Simulation summary

When a 4-layer stack of H-MoTe2 in AbA BcB AbA BaB stacking (stacking listed bottom to top, anions in uppercase) is calculated with HSE06 on r²SCAN+rVV10 geometries (remark: not checked against measurements), the mean electrostatic potential at layer 2's atoms minus layer 1's (from the bottom) is -40.9 mV, the mean electrostatic potential at layer 3's atoms minus layer 2's (from the bottom) is 49.5 mV and the mean electrostatic potential at layer 4's atoms minus layer 3's (from the bottom) is -7.3 mV.
We ran PBEsol on Hf0.5Zr0.5O2 (polar orthorhombic, No. 29) doped with Al and Ta on 6.25% and 6.25% of the cation sites respectively (stress-free, one SQS (Hf14Zr14Al2Ta2O64), homogeneous switching, polar layers become spacers and spacers become polar) (remark: the same calculation in r2SCAN+rVV10 missed its lab check; another path to the same state is lower; real films switch at far lower fields) and found that its intrinsic coercive field from the path's steepest slope (forward) is 11.4 MV/cm and its intrinsic coercive field from the path's steepest slope (backward) is 9.7 MV/cm.
We ran LC-ωPBE-D3(BJ)/SMD//B3LYP-D4 on the acid hydrolysis of the Si–C bond in Si(OH)3-CH2SiH3 (a cluster model of SiC or SiCO) by H3O⁺ in aqueous solution (3 more waters included explicitly, 1 mol dm⁻³ etchant, proceeds dissociatively) (remark: this method missed its lab check; the change with temperature is unreliable; probably too high, as the hydronium must stay beside the bond) and found that its log10 of the Eyring rate per bond in s⁻¹ (80 °C, 1 mol/L of etchant) is -13.3 and its log10 of the Eyring rate per bond in s⁻¹ (160 °C, 1 mol/L of etchant) is -10.4.
When the reaction Ru(tmm)(CO)3 → Ru(tmm)(CO)2* + CO* (Ru(tmm)(CO)3 = tricarbonyl(trimethylenemethane)ruthenium) on bare Ru(0001) surface (slab cell with a surface area of 1.01 nm²) is calculated with r²SCAN+rVV10 (remark: an unconfirmed saddle), the Bader charge of the reacting C atom at the transition state is 0.72 e.
When an O atom (bonded to 2 In and 1 Ga; to 3 In and 1 Ga without the defect; 3.53 Å from the defect) at interstitial H (charge +1; as a hydroxyl; nearest metals Ga at 2.4 Å, Zn at 2.5 Å, Ga at 2.5 Å, Ga at 2.8 Å and In at 2.9 Å) in amorphous In-Ga-Zn-O (In:Ga:Zn = 2:2:1) is calculated with LAK on r²SCAN geometries (remark: such values missed their lab check; a learned potential made the glass; includes a lasting rearrangement of the glass), the quadrupole coupling C_Q of ¹⁷O is 4.83 MHz.
When Ta_i in AlAs4In3 in P-43m, cubic (atomically ordered alloy, each species in equilibrium with its pure elemental phase) is calculated with rev-vdW-DF2 with HSE06 band edges (remark: a lower state may be missing; not checked against measurements), the formation energy with Fermi level in mid gap is 3.55 eV and the most stable charge with Fermi level in mid gap is 3 e.
We ran HSE06 on F on O's site next to Ti on Hf's site in HfO2 in Pca21 (in its lowest form at each charge) (remark: not checked against measurements) and found that its lowest principal value of the elastic dipole (positive if it expands the crystal) (charge +1, Fermi level at the valence band top) is -10.6 eV, its middle principal value of the elastic dipole (positive if it expands the crystal) (charge +1, Fermi level at the valence band top) is -4.7 eV and its highest principal value of the elastic dipole (positive if it expands the crystal) (charge +1, Fermi level at the valence band top) is -0.5 eV.
We ran transition-state theory on rev-vdW-DF2//r²SCAN+rVV10 on the reaction BH2* → BH* + H* (decomposition of an adsorbed fragment; the group's H moves to a surface Si atom that is three or more bonds from its site, and its B atom bonds to a surface Si atom that is two bonds from its site) at neighbouring atoms of two dimers in one row (Si-BH2 and Si-H) on otherwise bare Si(001)-(2×1) (lateral cell area of 2.36 nm²) (remark: r2SCAN+rVV10 missed its lab check on barriers; a state with two lone dangling bonds may have a lower, spin-polarized form; the reference surface isn't in its lowest form; the surface rearranged as it relaxed) and found that its log10 of the rate constant of crossing the barrier in s⁻¹ (400 °C) is 3.5, its log10 of the rate constant of crossing the barrier in s⁻¹ (600 °C) is 5.7, its log10 of the rate constant of crossing the barrier in s⁻¹ (800 °C) is 7.1 and its log10 of the rate constant of crossing the barrier in s⁻¹ (1000 °C) is 8.1.
We ran HSE06 on r²SCAN geometries on the antiphase boundary on (110) in AlSb in F-43m (under 3% compressive strain along the plane's normal, counting the work against that constant stress, repeated every 30 Å) (remark: not checked against measurements) and found that its computed band gap narrowing is 0.297 eV, its valence band edge relative to the perfect crystal's is 0.239 eV, its conduction band edge relative to the perfect crystal's is -0.058 eV and its computed band gap without the fault is 1.508 eV.
When HfCl4 adsorbed on bare Al(111) (coverage 0.91 per nm², intact) is calculated with vdW-DF2, the shortest bond from adsorbate Hf to surface Al is 2.98 Å.
We ran DD-PBE0 on substitutional F on the O site in amorphous In-Zn-O (In:Zn = 5:1) (O site originally coordinated by two Zn at 1.97 and 2.01 Å and two In at 2.16 and 2.18 Å) (remark: a learned potential made the glass; not checked against measurements; one site in one model) and found that its reaction energy of filling the O vacancy (negative if favourable) (from ½F2, charge 0 when empty and +1 when filled, Fermi level at the conduction band minimum) is -5.17 eV and its reaction energy of filling the O vacancy (negative if favourable) (from ½F2, charge +2 when empty and +1 when filled, Fermi level at the conduction band minimum) is -4.45 eV.
We ran LDA + Landauer transport on the hcp Ru(0001) / 14.3 O atoms per nm² / CsCl-type RuAl(110) junction (bottom-up, matched 15:8 in-plane cells, ≤ 2% lattice strain, aligned close-packed directions) (remark: the same calculation in r2SCAN missed its lab check on sharp joins of pure metals; an idealized interface; may not be converged; its magnetic state is unsure; a lower structure may exist) and found that its specific resistance of one spin channel alone (spin up) is 4.48 fΩ m² and its specific resistance of one spin channel alone (spin down) is 4.48 fΩ m².
When an isolated pair of neutral He and Pd atoms (lowest electronic state found, spin-unrestricted) is calculated with scalar-relativistic r²SCAN, the expectation value of S² (0.07 Å apart) is 0.00, the expectation value of S² (0.1 Å apart) is 0.00, the expectation value of S² (0.125 Å apart) is 0.00, the expectation value of S² (0.15 Å apart) is 0.00, the expectation value of S² (0.2 Å apart) is 0.00 and the expectation value of S² (0.25 Å apart) is 0.00.
We ran HSE06 on r²SCAN geometries on an O atom (bonded to 1 In, 1 Ga and 1 Zn; 3.96 Å from the defect) at interstitial H (charge +1; as a hydroxyl; nearest metals Zn at 2.5 Å, In at 2.6 Å, Zn at 2.6 Å, In at 2.8 Å and In at 3.0 Å) in amorphous InGaZnO4 of low density (4.75 g/cm³) (remark: such values missed their lab check; a learned potential made the glass) and found that its quadrupole coupling C_Q of ¹⁷O is 4.12 MHz.
We ran HSE06 on Ti on Zr's site in free-standing monolayer 1T-ZrS2 (remark: a lower bound, as the guest's own compounds aren't counted; not checked against measurements) and found that its formation energy when neutral (Zr-rich, with Ti from hcp Ti) is 1.06 eV and its formation energy when neutral (S-rich, with Ti from hcp Ti) is -4.23 eV.
We ran r2SCAN on a Ga atom (bonded to 5 O; to 6 O without the defect; 3.62 Å from the defect) at interstitial H (charge -1; as a hydroxyl; nearest metals Ga at 2.4 Å, In at 2.5 Å, In at 2.8 Å, Ga at 2.9 Å and Ga at 3.0 Å) in amorphous InGaO_x (In/Ga = 1/2) (remark: not checked against measurements; a learned potential made the glass; it may ionize in a larger cell; metals trap two of the electrons, and in HSE06 such forms are almost never as stable as charge +1; without the cell's charged background, about 0.2 eV higher per unit of positive charge; with the core hole its sign may differ) and found that its initial-state Ga 1s binding-energy shift (relative to its element's mean in the defect-free film) is 0.32 eV and its initial-state Ga 1s binding-energy shift (relative to the same atom without the defect) is -0.24 eV.
We ran PBEsol on C15 Mo2Zr (remark: not checked against measurements) and found that its squared Drude plasma energy is 26.3 eV².
We ran PBEsol on a random distribution of Si on the Ta sublattice of CTa in Fm-3m, cubic (c = 5.8/100 per lattice site, or 12% relative to Ta sites only) and found that its shortest distance from Si to the nearest Si is 2.92 Å, its shortest distance from Si to the nearest Ta is 2.98 Å, its shortest distance from Si to the nearest C is 1.95 Å, its shortest distance from Ta to the nearest Ta is 3.05 Å, its shortest distance from Ta to the nearest C is 2.14 Å and its shortest distance from C to the nearest C is 2.80 Å.
When Fe single atom on defective free-standing 1H-WSe2 monolayer with a four-atom vacancy (1 W + 3 neighbouring Se) cut from the upper side (adatom arriving from the upper side, at its relaxed position, 77-atom periodic layer) is calculated with HSE06+rVV10 on r²SCAN+rVV10 geometries, the highest filled level relative to the vacuum (on the atom's side) is -5.30 eV and the lowest empty level relative to the vacuum (on the atom's side) is -4.38 eV.
When polar orthorhombic ZrO2 (space group 29) with cation-site Al at 6.25% and compensating O vacancies on 1.56% of the O sublattice ((001)-oriented film, ε = 0% (biaxial), one Zr30Al2O63 special quasirandom structure, monodomain, x1 along the long cell axis, x3 along P referenced to fluorite) is calculated with PBEsol (remark: not checked against measurements), the elastic constant C11 is 305 GPa, the elastic constant C22 is 364 GPa, the elastic constant C33 is 374 GPa, the elastic constant C23 is 127 GPa, the elastic constant C13 is 97 GPa and the elastic constant C12 is 123 GPa.
When the gas-phase homolysis Fe(C3H5) → Fe + C3H5• (allyl) is calculated with ωB97M-V//ωB97X-D3(BJ) (remark: not checked against measurements; a ground state's spin is unsure), the bond dissociation energy at 0 K is 1.09 eV.
When the gas-phase dissociative ionization e⁻ + Ni(CO)3(NMe3) → Ni(CO)2(NMe3) + CO⁺ + 2 e⁻ is calculated with B2GP-PLYP-D3(BJ)//ωB97X-D3(BJ) (remark: not checked against measurements), the thermochemical threshold energy at 0 K is 15.61 eV.
When substitutional Na on the B site (Na_B) in freestanding monolayer h-BN is calculated with r²SCAN+rVV10 (remark: such values missed their lab check), the transition level above valence band (+1/0) is -0.49 eV, the transition level relative to the vacuum level (+1/0) is -6.53 eV, the transition level above valence band (0/-1) is 2.82 eV, the transition level relative to the vacuum level (0/-1) is -3.22 eV, the transition level above valence band (-1/-2) is 5.08 eV and the transition level relative to the vacuum level (-1/-2) is -0.96 eV.
We ran PBE0-D3(BJ) on the gas-phase reaction ReI(CO)5 → ReI(CO)4 + CO and found that its Re-C distance to the leaving ligand in the reactant is 2.001 Å, its total Wiberg-Mayer bond order to the leaving ligand is 0.79, its relaxed force constant of the bond that breaks is 246 N/m, its Bader charge on the leaving ligand in the reactant is -0.15 e and its electronic dissociation energy to unrelaxed fragments is 207 kJ/mol.
When the gas-phase dissociative ionization e⁻ + AlMe2(CF3) → AlMe2 + CF3⁺ + 2 e⁻ is calculated with r²SCAN-D4//ωB97X-D3(BJ) (remark: not checked against measurements), the thermochemical threshold energy at 0 K is 12.38 eV.
When antipolar orthorhombic (Pbca) Hf0.5Zr0.5O2 with Er on 6.25% of the cation sites and compensating vacancies on 1.56% of the O sites (stress-free, one quasi-random Hf15Zr15Er2O63 cell) is calculated with HSE06 on r²SCAN+rVV10 geometries (remark: not checked against measurements; 4f levels left out), the computed band gap (counting any defect levels) is 5.03 eV.
When a Zn atom (bonded to 4 O; 2.93 Å from the defect) at interstitial H (charge -1; as H on metal; nearest metals In at 1.8 Å, In at 1.9 Å, Zn at 2.9 Å, In at 3.0 Å and Zn at 3.4 Å) in amorphous In-Zn oxide (In:Zn = 2:1) is calculated with LAK on r²SCAN geometries (remark: such values missed their lab check; a learned potential made the glass; usually not the lowest form at this charge), the quadrupole coupling C_Q of ⁶⁷Zn is -17.2 MHz.
We ran r²SCAN+rVV10//rev-vdW-DF2 on Cl atom transfer from adsorbed SiCl3I to the Si-terminated NbSi2(10-12) surface, leaving SiCl2I* (remark: the same calculation in rev-vdW-DF2 missed its lab check; further bonds break past the saddle) and found that its activation barrier from the adsorbed reactant is 0.72 eV and its energy of the transition state relative to the gas-phase reactant is 0.17 eV.
We ran r2SCAN on the 10 O atoms (those within 4 Å of the defect) at an O vacancy (charge +2; the missing O was bonded to 1 In and 2 Ga; nearest metals Ga at 2.3 Å, In at 2.5 Å, Ga at 2.6 Å, In at 3.1 Å and In at 3.6 Å) in amorphous In-Ga-Zn oxide (In:Ga:Zn = 2:1:1) (remark: not checked against measurements; a learned potential made the glass; without the cell's charged background, about 0.2 eV higher per unit of positive charge) and found that its mean initial-state O 1s binding-energy shift (relative to the same atoms without the defect) is -0.26 eV.
When titanium-doped Hf0.5Zr0.5O2 in the polar Pca2_1 phase, Ti on 6.25% of cation sites (epitaxial constraint: polar phase (001), biaxial strain +2%, orientation of lowest energy for this phase, 1 SQS, Hf15Zr15Ti2O64) is calculated with r²SCAN+rVV10 (remark: not checked against measurements), the shortest edge of the pseudocubic cell is 4.972 Å, the middle edge of the pseudocubic cell is 5.119 Å and the longest edge of the pseudocubic cell is 5.348 Å.
We ran PBE0-D3(BJ)//ωB97X-D3(BJ) on gaseous HfCl4(CO) (name: carbonyltetrachlorohafnium) (remark: not checked against measurements) and found that its vertical ionization energy is 11.14 eV, its adiabatic ionization energy is 10.43 eV, its vertical electron affinity is 1.04 eV, its adiabatic electron affinity is 2.04 eV and its anion vertical detachment energy is 2.96 eV.
When the gas-phase dissociative ionization e⁻ + RhCp(C2H4)(CO) → RhCp(CO) + C2H4⁺ + 2 e⁻ is calculated with B2GP-PLYP-D3(BJ)//ωB97X-D3(BJ) (remark: not checked against measurements; a ground state's spin is unsure), the thermochemical threshold energy at 0 K is 12.46 eV.